Calculated properties

a-InGaO (In:Ga = 2:1), Ga atom (neighbours O at 1.80, 1.86, 1.88 and 1.89 Å; nearest metal In at 2.98 Å; 2.52 Å from the defect) at an O vacancy (charge +2; the missing O was bonded to 3 Ga; nearest metals Ga at 2.2 Å, Ga at 2.5 Å, Ga at 2.6 Å, Ga at 2.8 Å and Ga at 3.1 Å) / r²SCAN ΔSCF (remark: not checked against measurements; a learned potential made the glass; the structure isn't a minimum in HSE06; without the cell's charged background, about 0.2 eV higher per unit of positive charge) / Ga 2p XPS binding energy shift vs. the mean over Ga atoms in the defect-free film: 0.53 eV
β-Ga2O3 (C2/m), N on O's site next to S on O's site, charge -1, on the O site with 4 Ga at 1.87 to 2.07 Å and the O site with 3 Ga at 1.84 to 1.94 Å, atom: Ga with 4 O at 1.96 to 2.08 Å, 1 N at 1.99 Å and 1 S at 2.31 Å, 2.0 Å from the defect / r²SCAN ΔSCF (remark: such values missed their lab check, which had only other elements) / Ga 2p binding energy shift with respect to the corresponding site in the pristine bulk: -0.82 eV / Ga 2p core-level binding energy shift relative to the average over Ga sites in the perfect crystal: -0.87 eV / initial-state component of the gallium 2p XPS chemical shift, referenced to the same crystallographic site in the defect-free host: -0.53 eV / final-state relaxation contribution to the Ga 2p BE shift from the perfect-lattice value at the same site: -0.29 eV